DFT results

gold tin antimonide Au3SnSb2 (I4/mmm), (100)-oriented surface, 6.0-Å-thick slab
functional: DFT-HSE06
work function φ: 4.58 eV

CoCuAl intermetallic (P21/m), (100)-oriented surface, 7.7-Å-thick slab
functional: r2SCAN+rVV10
remark: doubtful: the cells may be in different spin or electronic states, so their differences needn't come from the stated change
work function φ: 4.55 eV

magnesium zinc oxide Mg2ZnO3, (001)-oriented film, film thickness ~13 Å, {100}-oriented with respect to the parent cubic axes, Cu in place of the outermost Zn
functional: DFT-r2SCAN
work function φ: 5.38 eV

YScZnIn intermetallic (F-43m), (110)-oriented surface, 7.5-Å-thick slab
functional: r2SCAN+rVV10
work function φ: 3.91 eV

LaCoAl (P21/c), (010) surface, 8.8 Å film
functional: DFT-HSE06
work function φ: 3.18 eV

YCu3Ga2 (P63/mmc), (10-10) surface, 7.1 Å film
functional: DFT-HSE06
work function φ: 4.14 eV

ScIrGa intermetallic (Pnma), (100)-oriented surface, 12.6-Å-thick slab
functional: DFT-r2SCAN
work function φ: 3.12 eV

TaMo2CN2 (P-6m2), (11-20)-oriented surface, 7.2-Å-thick slab
functional: HISS
work function φ: 4.69 eV

BaPdAs (P-6m2), (11-20) surface, 8.6 Å film
functional: DFT-PBEsol
work function φ: 3.34 eV

fluorite-type PtSn2 (Fm-3m), (110)-oriented surface, 6.8-Å-thick slab
functional: HSE12s+SOC
work function φ: 4.51 eV

strontium iridium oxide Sr2IrO3 (Immm), (100)-oriented surface, 3.6-Å-thick slab
functional: vdW-DF-cx
work function φ: 0.64 eV

scandium silver aluminum germanide Sc3AgAl3Ge2 (P-62m), (10-10)-oriented surface, 5.8-Å-thick slab
functional: DFT-r2SCAN
work function φ: 3.39 eV

GaGe2Bi, (110)-oriented film, thickness ≈ 8 Å, Sn substituted for the outermost Bi
functional: MS-B86bl
work function φ: 4.23 eV

Ti7Mn2 intermetallic (C2/m), (110)-oriented surface, 11.5-Å-thick slab
functional: DFT-PBEsol
work function φ: 3.64 eV

strontium palladium gallium silicide SrPd2GaSi (P4/nmm), (100)-oriented surface, 6.4-Å-thick slab
functional: DFT-PBEsol
work function φ: 3.60 eV

Pd2Ni intermetallic (Immm), (010)-oriented surface, 9.2-Å-thick slab
functional: SOGGA
work function φ: 4.98 eV

zirconium nickel silicide ZrNiSi (P63mc), (11-20)-oriented surface, 8.0-Å-thick slab
functional: DFT (LDA)
work function φ: 4.37 eV

La3IrPt intermetallic (C2/m), (100)-oriented surface, 14.2-Å-thick slab
functional: DFT-HSE06
work function φ: 2.65 eV

tungsten ruthenium nickel silicide WRuNiSi3 (R3m), (11-20)-oriented surface, 3.9-Å-thick slab
functional: DFT-PBEsol
work function φ: 4.85 eV

CuP4, (010) film, about 7 Å thick, with Sb for the outermost P
functional: DFT-PBEsol
work function φ: 4.29 eV

IrAg2CuAl4 (P3m1), (11-20) surface, 10.5 Å film
functional: DFT-r2SCAN
remark: doubtful: the cells may differ in a second way, such as a distortion that only some of them made, so their differences needn't come from the stated change
work function φ: 4.59 eV

BaAuGa2 intermetallic (R-3m), (11-20)-oriented surface, 8.8-Å-thick slab
functional: TM
work function φ: 2.93 eV

RuRhPtAl3 (Amm2), (010) surface, 6.2 Å film
functional: r2SCAN+SOC
work function φ: 4.87 eV

molybdenum phosphide MoP (I41md), (110)-oriented surface, 6.8-Å-thick slab
functional: r2SCAN+SOC
work function φ: 4.33 eV

scandium titanium tin oxide Sc2Ti2Sn2O (I4/mmm), (100)-oriented surface, 8.2-Å-thick slab
functional: HISS
work function φ: 3.95 eV

TaPt2Pd intermetallic (Pmmn), (100)-oriented surface, 13.6-Å-thick slab
functional: r2SCAN+SOC
work function φ: 5.01 eV

IrCo4Pt intermetallic (P-3m1), (10-10)-oriented surface, 6.8-Å-thick slab
functional: DFT-r2SCAN
work function φ: 4.86 eV

Zr3Ti2Ag intermetallic (P4/mmm), (110)-oriented surface, 10.8-Å-thick slab
functional: WC
work function φ: 3.32 eV

Ru6Pt (R-3m), (11-20) surface, 6.7 Å film
functional: r2SCAN+SOC
work function φ: 4.52 eV

Heusler TiCu2Al, (110)-oriented surface, 4.2-Å-thick slab
functional: DFT-PBEsol
work function φ: 4.42 eV

La4GeP2 (Cmcm), (010)-oriented surface, 13.7-Å-thick slab
functional: DFT-r2SCAN
work function φ: 2.79 eV

gold tin antimonide AuSn2Sb (R-3m), (11-20)-oriented surface, 4.2-Å-thick slab
functional: DFT-r2SCAN
work function φ: 4.63 eV